compound & space group & system & functional & result \\
\hline
Mg3Au2Zn4 & C2/m & Cd substituting for Zn (next to 2 Au, 6 Mg and 2 Zn), 1 in 16 & r2SCAN & energy of substitution 0.2 eV \\
MgRhCuSn & F-43m & (110) surface, 11.1 Å film & HSE06 & electron work function 4.2 eV \\
S$_{4}$Se$_{2}$Zr$_{3}$ & P-3m1 & - & DD-r2SCANH & calculated largest energy gap near the Fermi level 1.432 eV; calculated energy gap between occupied and unoccupied states 1.432 eV \\
BiCa$_{2}$S & R-3m & - & PET-OMat-S (machine-learned potential) & c$_{44}$ 32.50 GPa; isotropic Poisson ratio (VRH) 0.272; speed of sound (longitudinal, polycrystalline) 3.931 km s⁻¹; transverse sound velocity v$_{t}$ of the polycrystalline aggregate 2.200 km s⁻¹; elastic Debye temperature θ$_{D}$ 239.5 K \\